We ran r2SCAN meta-GGA on BaHf(BO3)2 (space group R-3c) and found that its bulk modulus is 100 GPa. We ran r2SCAN meta-GGA on Sc₂SnSb (space group Cmcm) and found that its bulk modulus is 71 GPa.